DFT results

Calculations on monoclinic SrGa$_{2}$O$_{4}$ in P2$_{1}$/c, no. 14 with r2SCAN yield an ε$_{s}$ of 9.9. As measured, it has a static permittivity of 9.2 (ceramic, microwave frequency, sintered at 1275 C).
With r2SCAN+SOC, we obtain for electrons in SiP in R-3m (remark: The undoped crystal's own electrons and holes change the coefficient by 10 μV/K or more up to 10¹⁸ per cm³ at 600 K and up to 10¹⁹ at 900 K, and the second set's often at heavier doping and lower temperature too. Those values hang on the gap, and on giving electrons and holes the same relaxation time. r2SCAN usually makes a gap too narrow. HSE06 gives these bands a gap of 1.09 eV) a maximum PF/τ at room temperature with a Seebeck coefficient of at least 100 μV/K in magnitude of 29 ×10¹⁰ W/(m K² s).
With r2SCAN, we obtain for monoclinic ordered Mg$_{0.125}$Zn$_{0.875}$O in Cm, no. 8 (remark: signs depend on the cell's orientation) an electro-optic tensor element r$_{33}$ of 0.11 pm/V, an electro-optic tensor element r$_{23}$ of -0.11 pm/V, an electro-optic tensor element r$_{13}$ of 0.02 pm/V and an electro-optic tensor element r$_{51}$ of 0.01 pm/V.
Calculations on triclinic Bi$_{7}$Ta$_{3}$O$_{18}$ in P1, no. 1 with r2SCAN (remark: signs depend on the cell's orientation) yield an e$_{31}$ component of the piezoelectric stress tensor of -0.38 C m⁻², an e$_{32}$ component of the piezoelectric stress tensor of -0.54 C m⁻², an e$_{33}$ component of the piezoelectric stress tensor of 0.22 C m⁻², an e$_{34}$ component of the piezoelectric stress tensor of -0.02 C m⁻², an e$_{35}$ component of the piezoelectric stress tensor of 0.09 C m⁻² and an e$_{36}$ component of the piezoelectric stress tensor of 0.33 C m⁻².